First-principles data

r2SCAN meta-GGA predicts that the (0001) face of Co-Pt-Ni compound Co₃PtNi₃ [P6₃/m] (8.2 Å thick) has an electronic density of states near the Fermi level (within about 0.2 eV) of 0.974 states/eV per atom, a spin polarization near the Fermi level of -70.05 % and a maximum local spin moment of 2.100 Bohr magnetons.
GGA-PBEsol predicts that InAu₂SbBi₂ [R3m] has a formation enthalpy of -0.06 eV atom⁻¹.
HISS+SOC gives a neutral Si vacancy (site 3 of 3) in a sheet of SiAs (36-atom cell) a calculated largest spacing between adjacent energy levels near the Fermi level of 1.091 eV and a calculated energy gap between occupied and unoccupied states of 0.895 eV.
GGA-PBEsol gives neutral titanium on the potassium site (site 1 of 2) in potassium titanium tungsten nitride K₂TiWN₄ [I4̄] (40-atom supercell, elemental reference states) a formation energy E_f of 3.46 eV.
rVV10 predicts that a two-dimensional structure of WMoSe₂Te₂ [Cm] (number of layers: 1) has an ionisation energy of 5.04 eV.
HSE06 hybrid DFT predicts that the magnesium nickel cobalt antimonide Mg₂NiCoSb₂ [Ibam] has a magnetic moment of 0.30 μ_B/atom.
DFT-LDA predicts that a (111)-oriented Mg₈SiSn₃ surface [Pm3̄m] (7.7 Å thick) (remark: doubtful: it includes the strain energy of another functional's geometry) has a surface formation energy of 0.57 J/m².
HSE06 hybrid DFT gives a (001)-oriented SiN₂ surface [Pa3̄] (6.7 Å thick) an average nearest-neighbor distance of 1.582 Å, a vertical distance between the film's topmost and bottommost nuclei of 5.298 Å and a shortest interatomic contact of 1.442 Å.
r2SCAN meta-GGA predicts that substitutional hafnium on the rhenium site in ReSTe [I4̄m2] (1 out of 8) has a c-axis lattice parameter of 10.31 Å, an average bond length at the dopant site (3 nearest neighbors) of 2.421 Å and a relative change in volume per atom of 2.607 %.
HSE06+D3(BJ) predicts that ZrSSe [P6₃mc] has a calculated largest spacing between adjacent energy levels near the Fermi level of 1.422 eV and a calculated energy gap between occupied and unoccupied states of 1.422 eV. Experimentally, ZrSSe (P-3m1) has a band gap of 1.46 eV (single crystal, n-type, approximate).
r2SCAN+SOC predicts that substitutional niobium on the hafnium site (6-fold site) in hafnium silicide Hf₃Si₂ [P4/mbm] (2.78% Nb substitution) has an electronic density of states near the Fermi level (within about 0.4 eV) of 0.607 states/eV per atom.
HSEsol gives the (11-20) surface of Sr2FeAuO6 [R-3] (8.4 Å film) (remark: not the ground state; doubtful: this k-mesh is coarse for a metal) an E_vac − EF of 5.89 eV.
GGA-PBEsol gives Cd substituting for Mg in MgLa2InN [P4/mmm] (1 in 6) an electronic density of states near the Fermi level (within about 0.4 eV) of 0.498 states/eV per atom.
GGA-PBEsol gives the Ti-Ag-Au-Ga compound Ti₂AgAu₃Ga₂ [P4mm] a mean atomic volume of 16.5 Å3/atom.
DFT-LDA gives substitutional nitrogen on the oxygen site (site 2 of 6) in magnesium zinc oxide MgZnO₂ [Pm] (1 out of 16) a net spin magnetic moment per cell of 1 Bohr magnetons and a maximum local spin moment of 0.759 Bohr magnetons.
TM gives a neutral nickel-site vacancy in Mo-Ni compound Mo₇Ni [Im3̄m] (32-atom cell, Mo-rich growth conditions) (remark: doubtful: it includes the strain energy of another functional's geometry) a formation energy E_f of 3.43 eV.